First-principles data

crystal  symmetry  system  theory  remark  result  experiment
LaMnFeIr2As12  P-1, #2  -  PET-OMat-S (machine-learned potential)  -  Hill-averaged shear modulus GH 94.55 GPa; aggregate Young's modulus Y (VRH) 224.9 GPa; highest Γ-point phonon frequency of the simulation cell 331.9 cm-1; energy of mixing ΔE_mix (reference states: LaMn2Ir2As12 and LaFe2Ir2As12, both in space group C2/m) -1.178 meV atom⁻¹  -
FeNiB2 (010)  P2_1/m, #11  4.5 Å thin film  PET-MAD-S 1.6 (machine-learned potential)  -  surface formation energy 2.98 J/m^2  -
ZrMoN2 (11-20)  P-6m2, #187  4.4 Å thin film  DFT (PBEsol)  -  vacuum work function 3.67 eV  -
Ge3Si  P6_3mc, #186  Ge-site As (next to 1 Ge and 3 Si), (0001)-oriented, in-plane biaxial strain of -1.6%, 1 of 24 sites doped  DFT (PBE)  doubtful  total spin magnetic moment of the cell 0.001 μB; largest local spin magnetic moment μ_spin 0.000 μB  -
alpha-lithium aluminate (11-20)  -  7.0 Å thin film  PBE0@PBE  -  calculated band gap 5.67 eV  -
thortveitite-type cadmium pyroarsenate (110)  C2/m, #12  5.6 Å thin film  DFT (PBEsol)  -  E_vac − E_CBM 5.61 eV  -
Fe  Fm-3m  (001) surface, 8.5 Å film  r2SCAN+rVV10  doubtful  vacuum work function 5.03 eV  Fe (Im-3m): work function = 4.4 eV ((001) face, approximate value)
WGeSi (010)  Cmmm, #65  16.2 Å thin film  DFT (r2SCAN)  -  calculated band gap 0.00 eV  -
orthorhombic zinc chloride (100)  -  12.8 Å thin film  TPSS  -  IP 7.16 eV  -
potassium chloride (KCl)  -  (110) slab, thickness ≈ 8 Å, Na substituted for the outermost K  hybrid DFT (HSE06)  -  E_vac − E_CBM 2.31 eV  -
SnSi2GeO8  Pmmm, #47  -  DFT (LDA)  -  calculated band gap 2.28 eV  -
GeSi2N4  P2_1/m, #11  neutral interstitial H atom, cell size N_atoms = 28  DFT (LDA)  -  max. displacement of host atoms 0.688 Å  -
MgCdHgZnTe4  I-4  -  rSCAN  doubtful: it includes the strain energy of another functional's geometry  enthalpy of formation -0.58 eV atom⁻¹  -
CsCl-type IrGa  Pm-3m  (110) surface, 10.8 Å film  DFT (LDA)  -  calculated band gap 0.00 eV  -
Ti2NbTa2C5  R3m, #160  Ta-site Hf (site 2 of 2), doped with 16.7% hafnium  DFT (PBE)  -  D(E) averaged from about 0.4 eV below to about 0.4 eV above EF 0.285 states/eV per atom  -
zinc-blende copper(I) chloride  -  Cl-site Br, 1 of 16 replaced  HSEsol  -  calculated maximum gap around the Fermi energy 2.202 eV; calculated energy of the lowest unoccupied state relative to the highest occupied state 2.202 eV  undoped CuCl (F-43m): band gap = 3.39 eV (low temperature, exciton energy plus binding energy, exciton spectroscopy)
Ca2HfGeO6  Fm-3m, #225  -  DFT (PBEsol)  -  enthalpy of formation -2.89 eV atom⁻¹  -
LiYHfZr  P3m1, #156  neutral Li monovacancy, 36-atom supercell, referenced to the pure elements  MACE-MPA-0 (machine-learned potential)  -  ΔEf 1.02 eV  -
BiPO5  Cc  Ge substituting for Bi, 1 in 6  DFT (PBE)  -  substitution energy E_sub 1.50 eV  -
CuPt-ordered InGaSb2 (11-20)  -  6.8 Å thin film  DFT (LDA)  -  E_vac − E_CBM 4.54 eV  -
ZnSc2N2F2  F-43m, #216  -  DFT (PBE)  -  calculated band gap 0.44 eV  -
HfSn4S10  C2/m, #12  2D sheet, 2-layer-thick film  PBE+D3(BJ)  doubtful: the k-mesh, or the interpolation on it, may be too coarse  E_vac − E_CBM 5.55 eV  -
Hf2TaC3 (100)  C2/m, #12  13.6 Å thin film  PET-OMAD-S (machine-learned potential)  -  surface formation energy 1.85 J/m^2  -
wurtzite aluminum nitride (10-10)  P6_3mc, #186  13.5 Å thin film  SevenNet-0 (machine-learned potential)  -  surface formation energy 2.08 J/m^2  -
ZrTa5C6  P-3m1  B substituting for C (site 3 of 3), 16.7% B  optB88-vdW  -  D(E) averaged from about 0.4 eV below to about 0.4 eV above EF 0.308 states/eV per atom  -
Ag5Pb2O6  P-31m, #162  Ag-site In (3-fold site), 1 of 10 replaced  rev-vdW-DF2  doubtful: the average over energy may be far from the value at the Fermi level itself, and can even change the other way  D(E) averaged from about 0.4 eV below to about 0.4 eV above EF 0.156 states/eV per atom  -
WSTe  P-3m1, #164  2D sheet, 2-layer-thick film  HSE06@PBE  -  E_vac − E_CBM 2.83 eV  -
thallium bismuth telluride (TlBiTe2)  -  (11-20) slab, approximately 11 Å thick  DFT (PBEsol)  doubtful  vacuum work function 4.30 eV  -
ScAlN2 (110)  P4/mmm, #123  15.0 Å thin film  DFT (PBEsol)  -  E_vac − E_CBM 2.60 eV  -
Ga2TeSe  R3m  sheet, 2 layers  r2SCAN+D3(BJ)  doubtful  E_vac − E_CBM 3.72 eV  -
tungsten disulfide (WS2)  P6_3/mmc, #194  -  PET-OMat-S (machine-learned potential)  doubtful: it includes the strain energy of another functional's geometry  enthalpy of formation -0.80 eV atom⁻¹  formation enthalpy = -259.4 kJ/mol (hexagonal, 298 K)
CrB-type nickel monoboride  -  neutral interstitial N atom, cell size N_atoms = 24  DFT (PBEsol)  -  D(E) averaged from about 0.4 eV below to about 0.4 eV above EF 0.351 states/eV per atom  -